crystal	system	functional	remark	result
HCOO on O-precovered Ru(0001) (5.9 O/nm²)	1.02 nm² of surface per periodic cell	rev-vdW-DF2	-	net charge of the adsorbed species by Bader analysis -0.53 e; change in surface work function after adsorption -0.28 eV; upper end of the adsorbate's harmonic vibrational spectrum 2975 cm-1
chd adsorbed on Ir(111) precovered with 3.1 acac per nm²	1.61 nm² cell, acac: acetylacetonate, chd: 1,3-cyclohexadiene	rev-vdW-DF2	the layer has a lower arrangement that the search missed; the search may have missed a lower arrangement of the layer	net charge of the adsorbed species by Bader analysis 0.01 e; change in surface work function after adsorption 0.06 eV; upper end of the adsorbate's harmonic vibrational spectrum 3086 cm-1
Rh(100) with adsorbed cyclo-C(CH3)(O)CHCCCH	-	rev-vdW-DF2	-	net charge of the adsorbed species by Bader analysis -0.88 e; adsorption-induced work function shift Δφ for a surface area of 1.16 nm² per adsorbate -0.53 eV; upper end of the adsorbate's harmonic vibrational spectrum 3060 cm-1